Simulation summary

tetragonal CuGa$_{3}$Bi$_{2}$Se$_{2}$ (P$\bar{4}$m2, #115) | r2SCAN | DOS near E$_{F}$ (about ±0.2 eV): 0.114 states/eV per atom
trigonal ordered Sn$_{0.25}$Si$_{0.25}$Ge$_{0.5}$ (P3m1, #156) | HSE12s | DOS near E$_{F}$ (about ±0.2 eV): 0.014 states/eV per atom
tetragonal CaYPt$_{2}$ (P4/mmm, #123) | LDA | DOS near E$_{F}$ (about ±0.2 eV): 0.402 states/eV per atom | average v$_{F}$: 7.331 10⁵ m/s
rhombohedral SrPtGe$_{2}$ (R$\bar{3}$m, #166) | WC | DOS near E$_{F}$ (about ±0.2 eV): 0.311 states/eV per atom | average v$_{F}$: 7.067 10⁵ m/s
hexagonal Nb$_{4}$Ag$_{3}$ (P6/mmm, #191) | AM05 | DOS near E$_{F}$ (about ±0.2 eV): 0.996 states/eV per atom
orthorhombic ZnPt$_{2}$In (Pmm2, #25) | HISS | DOS near E$_{F}$ (about ±0.2 eV): 0.222 states/eV per atom | average v$_{F}$: 13.09 10⁵ m/s
β-tungsten, ε$_{biax}$ = -0.75% in the (001) plane | HSE06 | DOS near E$_{F}$ (about ±0.2 eV): 0.263 states/eV per atom | elastic strain energy: 4.187 meV/atom | avg. in-plane stress (+ = tension): -5.650 GPa
Cr2Ta2C3 (C2/m), +2% biaxial strain in the (010) plane | MS-PBEl | DOS near E$_{F}$ (about ±0.2 eV): 0.469 states/eV per atom
HgP2 (P63/mmc), at 2 GPa | LDA | DOS near E$_{F}$ (about ±0.2 eV): 0.060 states/eV per atom
hexagonal Ti$_{2}$Sn (P6$_{3}$/mmc, #194), +3% biaxial strain parallel to (0001), zero out-of-plane strain | r2SCAN | DOS near E$_{F}$ (about ±0.2 eV): 0.549 states/eV per atom | elastic strain energy: 30.82 meV/atom | avg. in-plane stress (+ = tension): 8.336 GPa
SrCuAsF (P4/nmm) | PBEsol | DOS near E$_{F}$ (about ±0.2 eV): 0.364 states/eV per atom
tetragonal ZrTiZn (I4mm, #107), constrained to the ZrTiAg lattice | r2SCAN | DOS near E$_{F}$ (about ±0.2 eV): 1.125 states/eV per atom | average v$_{F}$: 2.618 10⁵ m/s
orthorhombic Ti$_{4}$NiPd (Cmmm, #65) | LDA | DOS near E$_{F}$ (about ±0.2 eV): 0.710 states/eV per atom
TaIr2B4 (Immm), on the lattice of TaCo2B4 | PBEsol | DOS near E$_{F}$ (about ±0.2 eV): 0.157 states/eV per atom
tetragonal CoIr$_{5}$ (P4/mmm, #123) | HSE06 | DOS near E$_{F}$ (about ±0.2 eV): 0.640 states/eV per atom | spin polarisation of the electronic states near the Fermi level: -0.39 % | highest spin moment of any atom: 2.345 μB
hexagonal Y$_{3}$LiNiCuAl$_{3}$ (P$\bar{6}$, #174) | MS0 | DOS near E$_{F}$ (about ±0.2 eV): 0.821 states/eV per atom